Task: estimate the DD-PBE0 on HSE06 geometries result for a Ta dopant on a Ti site in rutile O₂Ti (charge 0, spin 1/2, about C2v symmetry, nucleus: Ta with 6 O at 1.96 to 1.99 Å, part of the defect, 8.86 Å from the atom with the most spin) (remark: transition-metal guests' couplings missed their lab check; the defect's images may have set the spin's place; the isotropic part lacks core polarization).
Answer: axial ¹⁸¹Ta hyperfine coupling b (A∥ = a + 2b) 0.08 MHz

Task: estimate the r²SCAN on HSE06 geometries result for Ta on Zr's site next to interstitial H in monoclinic ZrO2 (P21/c) (charge +1, spin 1/2, about C1 symmetry, nucleus: Ta with 7 O at 2.06 to 2.20 Å and 1 H at 2.36 Å, part of the defect and with the most spin) (remark: transition-metal guests' couplings missed their lab check; this charge is never the stable one; the orbital term is left out, and may be large; the isotropic part lacks core polarization; in a test radical the isotropic part was over 25% off the all-electron value).
Answer: axial ¹⁸¹Ta hyperfine coupling b (A∥ = a + 2b) -51.6 MHz